r2SCAN+rVV10 predicts that C20H20Cl2MnN4O2 (space group P-1) has a stiffness coefficient c11 of 31.6 GPa, a stiffness coefficient c12 of 10.5 GPa, a stiffness coefficient c13 of 10.4 GPa, a stiffness coefficient c22 of 29.1 GPa, a stiffness coefficient c23 of 18.5 GPa and a stiffness coefficient c33 of 37.7 GPa.